Calculations on the (010) surface of ScWN3 (P21/m) (6.9 Å film) with DFT (PBEsol) yield a specific surface energy of 1.40 J m-2.